Simulation summary

With r2SCAN, we obtain for Ni$_{3}$Mo$_{2}$P (space group No. 212) a G of 118 GPa and an elastic modulus of 309 GPa. With r2SCAN, we obtain for kesterite SnZnCu$_{2}$S$_{4}$ a G of 32 GPa and an elastic modulus of 85 GPa. With r2SCAN+rVV10, we obtain for Y$_{5}$C$_{2}$Te$_{3}$ (space group No. 194) a G of 57 GPa and an elastic modulus of 141 GPa. Calculations on CrVTa (space group No. 63) with PBEsol yield a G of 91 GPa and an elastic modulus of 241 GPa. Calculations on Ta$_{3}$N (space group No. 70) with r2SCAN yield a G of 96 GPa and an elastic modulus of 255 GPa. Calculations on V$_{2}$TiC (space group No. 129) with r2SCAN yield a G of 87 GPa and an elastic modulus of 226 GPa. Calculations on Ta4CN (space group P-3m1) with r2SCAN yield a G of 136 GPa and an elastic modulus of 351 GPa. Calculations on Mo$_{2}$Ta$_{2}$NaC$_{4}$F (space group No. 129) with r2SCAN yield a G of 127 GPa and an elastic modulus of 311 GPa.